tetragonal RuCs₄O₄ (space group I4/m), (100) face, slab thickness = 8.5 Å
functional: HISS
remark: not the ground state
ionization energy: 3.16 eV

monoclinic Na₅H₄F (space group C2/m)
functional: MS-B86bl
hole mass (harmonic mean over directions): 1.844 m_e

La6PtZn5 (space group C2/m), neutral Zn interstitial, 36-atom cell, from the pure elements
functional: r²SCAN+D3(BJ)
defect formation energy: 0.49 eV

Gd2SCl4 (space group C2/c), (001) surface, 3.4 Å film
functional: hybrid DFT (HSE06)
net moment: 2.00 μB/atom

cubic Cr₃Si (space group Pm-3n), point defect Pd_Si, substituted fraction x = 1/8
functional: hybrid DFT (HSE06)
substitution energy: 2.89 eV

YV2Al4 (space group I4/mmm), (101) surface, 4.1 Å film
functional: SOGGA
work function: 4.58 eV

double perovskite RhZnLa₂O₆, (010) face, slab thickness = 8.5 Å
functional: DFT (PBEsol)
net moment: 0.10 μB/atom

tetragonal MgKRbH₄ (space group I4mm), (100) face, slab thickness = 10.1 Å
functional: DFT (LDA)
electron affinity: 0.88 eV

tetragonal CuTlS (space group P4/nmm), sheet, layer count 2
functional: rVV10
cleavage energy: 0.52 J/m2

Ta2CoIrGe2 (space group Cmm2)
functional: DFT (PBEsol)
remark: doubtful: the average over energy may be far from the value at the Fermi level itself, and can even change the other way
density of states within about 0.4 eV of the Fermi level: 0.499 states/eV per atom

rhombohedral AsP₃ (space group R3m), point defect v_As⁰, periodic cell with 64 atoms
functional: rVV10
density of states within about 0.4 eV of the Fermi level: 0.203 states/eV per atom

monoclinic Ge₅Se₂Te₃ (space group Cm), point defect v_Ge⁰ (site 5 of 5), periodic cell with 30 atoms
functional: DFT (r2SCAN)
mean outward shift of the defect site's first shell of neighbours: 0.073 Å
largest shift of a host atom: 0.213 Å

tetragonal CrPdO₄ (space group I4₁md), (110) face, slab thickness = 4.5 Å
functional: DFT (PBEsol)
surface energy: 0.31 J/m2

Co2Al5 (space group P63/mmc), Ga substituting for Al (next to 10 Al and 3 Co), 1 in 20
functional: DFT (LDA)
density of states within about 0.4 eV of the Fermi level: 0.284 states/eV per atom

cubic Mg₄SeO₃ (space group Pm-3m)
functional: ωB97X
computed band gap: 9.67 eV

RbFeO6I (space group P312), (11-20) surface, 7.5 Å film
functional: r²SCAN+rVV10
ionization energy: 6.75 eV

orthorhombic CaBa₃TeSe₃ (space group Amm2)
functional: PET-MAD-S 1.6 (machine-learned potential)
transverse speed of sound in a polycrystal: 2.227 km/s
elastic Debye temperature: 223.9 K

TiRu3Al2 (space group P4/mmm), neutral Ru vacancy (next to 8 Al), 24-atom cell, from the pure elements
functional: MACE-MPA-0 (machine-learned potential)
defect formation energy: 1.20 eV

tetragonal TiGeO₄ (space group I4₁md), point defect v_Ge⁰, periodic cell with 48 atoms
functional: DFT (r2SCAN)
remark: doubtful: the moment doesn't fit the electron count, so bands are partly filled on this k-mesh
net spin moment of the cell: 2.893 μB
largest spin moment on one atom: 0.767 μB

tetragonal Be₂RaP₂ (space group I4/mmm), (100) face, slab thickness = 11.3 Å
functional: DFT (PBEsol)
electron affinity: 3.56 eV

monoclinic GaBi₃O₆ (space group P2₁/c), (001) face, slab thickness = 12.2 Å
functional: DFT (LDA)
remark: doubtful: the cells may differ in a second way, such as a distortion that only some of them made, so their differences needn't come from the stated change
electron affinity: 2.79 eV

tetragonal BiOCl
functional: r²SCAN+D3(BJ)
lattice constant a: 3.891 Å
lattice constant c: 7.369 Å
density: 7.754 g/cm³
mean distance to the nearest neighbour: 2.563 Å
mean spacing of the layers: 7.369 Å
lab value: a = 3.883, c = 7.347 Å (tetragonal), density 7.717 g/cm³ (tetragonal, E0_1 type)

MgYHgTl (space group F-43m), (110) surface, 15.3 Å film
functional: HISS+SOC
computed band gap: 0.00 eV

monoclinic HgCa₂Br₆ (space group C2/m), sheet, layer count 3
functional: r²SCAN+D3(BJ)-ATM
electron affinity: 4.93 eV

tetragonal PdTiZr (space group P4/mmm), (110) face, slab thickness = 9.0 Å
functional: DFT (r2SCAN)
mean distance to the nearest neighbour: 2.715 Å
distance between the film's outermost nuclei: 6.837 Å
shortest distance between two atoms: 2.623 Å

monoclinic Ni₅Ir₃Si₈ (space group Cm)
functional: DFT (r2SCAN)
density of states within about 0.4 eV of the Fermi level: 0.214 states/eV per atom

ilmenite-type SnCaO₃, (10-11) face, slab thickness = 9.1 Å
functional: hybrid DFT (HSE06)
mean distance to the nearest neighbour: 2.053 Å
distance between the film's outermost nuclei: 8.546 Å
shortest distance between two atoms: 1.924 Å

tetragonal Al₅Rh₂Hf (space group I4/mmm)
functional: hybrid DFT (HSE06)
density of states within about 0.4 eV of the Fermi level: 0.307 states/eV per atom

tetragonal GaPdLa₂ (space group P4/mmm), (110) face, slab thickness = 10.3 Å
functional: DFT (LDA)
remark: doubtful: it includes the strain energy of another functional's geometry
surface energy: 0.92 J/m2

FeCo4Ni2 (space group R3m), (11-20) surface, 6.1 Å film
functional: DFT (r2SCAN)
surface energy: 2.46 J/m2

tetragonal Pt₃Fe₂Mo (space group P4/mmm)
functional: PBEsol+DMFT
largest lasting moment of a d shell in the paramagnet: 2.660 μB
largest instantaneous moment of a d shell: 2.858 μB

orthorhombic AlPt₂Sc₃ (space group Immm), (100) face, slab thickness = 3.5 Å
functional: hybrid DFT (HSE06)
work function: 3.01 eV